DFT results

polar orthorhombic (Pca21) Hf0.5Zr0.5O2 with Y on 6.25% of the cation sites and Ta on 6.25% of the cation sites, (001) film at +2% biaxial strain, one quasi-random Hf14Zr14Y2Ta2O64 cell by r2SCAN+rVV10 => volume per cation site 34.63 Å³, mean polar displacement of the anions from their fluorite sites 0.259 Å, mean in-plane stress (positive if tensile) 8.0 GPa
decomposition of surface-bound RuO4 to surface-bound RuO3 and oxygen adatom on Ru(0001) by RPBE//rev-vdW-DF2 (remark: this method puts whole depositions too far uphill) => reaction energy (each species adsorbed separately) -1.35 eV
bare RuAl(110), surface Ru atom (bonded to H, 6 Al and 4 Ru; level with the adsorbate-free surface's top heavy atom; one of 2 alike) beside reacted GeH4 (split into GeH2 (on Ru) and 2 × H (on Ru)), coverage 1.00 per nm² by RPBE ΔSCF on r2SCAN+rVV10 geometries (remark: its lab check passed, but had no case like this; its calibration, in a metal, may not carry over; other products may be lower) => core-level Ru 3d5/2 binding energy (from the Fermi level, calibrated to one measured line) 278.68 eV
gaseous GeH2(OMe), name: dihydrido(methoxo)germanium by ωB97X-D3(BJ) => Hirshfeld charge on the Ge atom 0.29 e, least positive Hirshfeld charge on one lone H on the central Ge -0.06 e, most positive Hirshfeld charge on one lone H on the central Ge -0.05 e, Hirshfeld charge on the methoxo ligand -0.19 e, Hirshfeld spin population on the Ge atom 0.72, lowest Hirshfeld spin population on one lone H on the central Ge 0.07
NH2-terminated AlN(0001) with NH3 replacing NH2 on one in four of the top Al atoms, surface Al atom (bonded to 3 N, and to F of the adsorbate; 2.0 Å below the adsorbate-free surface's top heavy atom) beside reacted F2 (split into HF (with H from the slab, with no bond to the surface) and F (on Al)), surface coverage 1.00 nm⁻² by r2SCAN ΔSCF on r2SCAN+rVV10 geometries (remark: its lab check passed, but had no case like this; the slab has an unscreened polarization field; the slab's own field lowers the top's lines by roughly 0.55 eV against the substrate's; other products may be lower) => core-level Al 2p3/2 binding-energy shift (relative to the substrate's own line) 0.13 eV, initial-state part of the Al 2p3/2 shift (relative to the substrate's own line) -0.15 eV
monoclinic ZrO2 (P21/c), Cl-on-O substitution, charge 0, spin 1/2, on the O site with 3 Zr at a mean 2.09 Å, about C1 symmetry, nucleus: Zr with 7 O at 2.06 to 2.30 Å, 5.58 Å from the atom with the most spin by r2SCAN on HSE06 geometries (remark: hardly checked against measurements for such a metal; the orbital term is left out, and may be large; the isotropic part lacks core polarization; in a test radical the isotropic part was over 25% off the all-electron value) => axial ⁹¹Zr hyperfine coupling b (A∥ = a + 2b) 0.35 MHz
the gas-phase dissociative ionization e⁻ + B(O)Me → BO + CH3⁺ + 2 e⁻ by ωB97M-V//ωB97X-D3(BJ) (remark: not checked against measurements) => thermochemical threshold energy at 0 K 14.76 eV
Cl-covered Si(001)-2×1, reaction P(SiH3)3(g) + Cl* → P(SiH3)2* + SiH3Cl(g) (exchange with a surface group; the two bonds swap partners) at a surface Ge atom next to Ge, 2.36 nm² supercell by r2SCAN+rVV10 (remark: not checked against measurements) => adsorption energy before reaction (negative if bound) -0.31 eV, reaction energy (from the separated reactants to the separated products) -0.31 eV, reaction energy (from the separated reactants to the adsorbed products, before desorption) 0.03 eV